Simulation summary

Crystal; Space group; Case; Method; Density of states N(E) averaged over approximately E_F ± 0.2 eV [states/eV per atom]
tetragonal Cd2YCP; P4mm, no. 99; using the Mg2YCP cell parameters; DFT-r2SCAN; 0.147